First-principles data

bare Cu(111) surface, reaction HfCp(NMe2)3 → C11H22HfN3* + H* (by C-H scission; HfCp(NMe2)3 = (cyclopentadienyl)tris(dimethylamido)hafnium) at a full inhibitor layer of CF3COOH (bound by CF3COOH → C2O2F3* + ½ H2; 6.1 per nm²), 1.48 nm² cell by r2SCAN+rVV10 (remark: a surface atom is drawn up, over an unknown barrier; an unconfirmed saddle; the inhibitors move aside, over an unknown barrier) -> transition-state C–H distance (reacting atoms) 1.97 Å, transition-state H–Cu distance (reacting atoms) 1.45 Å, transition-state C–Cu distance (reacting atoms) 2.11 Å